Calculated properties

C2 Nb3 P2 V1 (P3m1, #156) by r²SCAN → cell volume per atom 13 A^3/atom